First-principles data

formula; symmetry; system; method; remark; energy of formation [eV/atom]; measured
Ca2Y2CAs2; P-6m2; -; r2SCAN; -; -0.83; -
2H-tin disulfide; P-3m1; -; TPSS; doubtful: it includes the strain energy of another functional's geometry; -0.41; formation enthalpy -167.4 kJ/mol (298 K)
reidite (zirconium silicate); I41/a; -; PBE; doubtful: it includes the strain energy of another functional's geometry; -3.03; ZrSiO4 (zircon, I41/amd): formation enthalpy -486 kcal/mol (298 K)
Rb2LiInCl6; Fm-3m; -; LDA; doubtful: it includes the strain energy of another functional's geometry; -1.83; -
Zn2SSe; Pmc21; -; LDA; -; -0.78; -
Sn2Si5C5; Cm; -; LDA; doubtful: it includes the strain energy of another functional's geometry; 0.73; -
InGa4P2As3; R3m; -; PBE; -; -0.32; -
intermetallic Ti2AgIn; P4mm; -; LDA; -; -0.07; -
B2Te5; I4/m; -; PBEsol; doubtful: it includes the strain energy of another functional's geometry; 0.22; -
titanium iridium silicide (Ti3IrSi4); Pm; -; SevenNet-l3i5 (machine-learned potential); -; -0.68; -
AsPI6; R3; -; PET-OMAD-S+D3(BJ) (machine-learned potential); -; -0.52; -
calcium chromium molybdenum oxide (Ca2CrMoO8); I-4m2; -; TPSS; doubtful; -2.40; -
CdI2-type iron(II) bromide; -; -; r2SCAN+rVV10; -; -0.87; formation enthalpy -248.9 kJ/mol, or -0.8599 eV/atom (298.15 K, solution calorimetry)
Na3As2PH18; P-3m1; -; PET-OMat-S (machine-learned potential); -; 0.19; -
yttrium gold germanide (YAuGe); P63mc; -; PET-OMat-S (machine-learned potential); -; -0.85; -
In2Ga2AlP2As3; Cm; -; r2SCAN+D3(BJ); doubtful: it includes the strain energy of another functional's geometry; -0.45; -
niobium nickel silicide (Nb4NiSi); P4/mcc; -; SevenNet-0 (machine-learned potential); -; -0.37; -
LaIrP; I41md; -; PBEsol; -; -1.19; -
BaCaTiNbO6; Pmmm; -; PBEsol; -; -3.07; -
In5P3As2; R3m; -; PBE; -; -0.23; -
intermetallic PtRu2GaAl2; Cmmm; -; PBE; -; -0.72; -
intermetallic CoCu; C2/m; -; PET-OMat-S (machine-learned potential); -; 0.17; -
tantalum niobium antimonide (TaNb2Sb); Ama2; -; WC; doubtful: it includes the strain energy of another functional's geometry; -0.26; -
SnSiO4; Cmmm; -; PBEsol; doubtful: it includes the strain energy of another functional's geometry; -2.12; -
Ta4C3P; Pm-3m; -; LDA; -; -0.35; -
SnSeS; Imma; -; r2SCAN; -; -0.46; -
In3AlGa2Zn3O12; Cm; -; PBEsol; -; -1.87; -
lanthanum lutetium yttrium oxide (LaLuY2O6); Pm; -; SevenNet-l3i5 (machine-learned potential); -; -3.49; -
Cd3Hg3Be5ZnS12; P31m; -; PBE; -; -0.59; -
BaSrHfTiO6; Pmmm; -; PBEsol; -; -3.31; -
strontium tin titanium oxide (Sr3SnTi2O9); Cmmm; -; r2SCAN; doubtful: it includes the strain energy of another functional's geometry; -3.15; -
ε-gallium selenide; -; free-standing 2D crystal, 1 layer; PBE+D3(BJ); -; -0.51; -